First-principles data

According to DFT-PBE, a slab cut parallel to the (110) plane of V2CB (slab thickness ca. 8 Å, Miller indices {100} in the underlying cubic lattice, Ti substitution at the outermost V positions) has a workfunction of 4.58 eV.